DFT results

We ran HSE06 hybrid DFT on a Hf-site vacancy (VHf) in hafnium oxide HfO2 (Pca21) (charge -1, spin 1/2, about C1 symmetry, nucleus: O with 1 O at 1.32 Å and 1 Hf at 2.40 Å, part of the defect and with the most spin) (remark: the state is in doubt; the electron may be partly the host's own) and found that its spin-up minus spin-down p occupation in the atom's PAW sphere is 0.514 electrons.